Ag2PdY3 (P4/mmm, #123) | DFT-r2SCAN | N(E) within ~0.2 eV of EF 0.673 states/eV per atom
Cl2Cs2F4Pt (I4/mmm, #139) | MGGAC | mh* (harmonic average over directions) 3.025 mₑ
Cs2TcF6 (P-3m1) | vdW-DF3-opt2 | calculated electronic band gap 0.00 eV
(100) B4Mn2Mo surface (Immm, #71), 6.0 Å film | DFT-HSE06 (remark: doubtful: it includes the strain energy of another functional's geometry) | γ_surf 2.88 J/m²
(110) AlCuPdZn surface (F-43m, #216), 4.2 Å film | BEEF-vdW (remark: doubtful: it includes the strain energy of another functional's geometry) | γ_surf 1.15 J/m²
CdZn4S5 (Cm), neutral Cd interstitial, 30-atom cell, from the pure elements | DFT-HSE06 | formation enthalpy 4.06 eV
RbTlCdSe2 (C2/m), (010) surface, 4.4 Å film | DFT-HSE06 | CBM depth below vacuum 1.60 eV
Co4HfNb2V5 (I4/mmm, #139) | DFT-PBEsol | mass per unit volume 8.761 g/cm³ | average nearest-neighbor distance ⟨dNN⟩ 2.549 Å | unit-cell edge length a 4.238 Å | cell parameter along the c axis 18.04 Å | average distance between V and its 14 nearest neighbours 2.769 Å | average distance between Hf and its 14 nearest neighbours 2.782 Å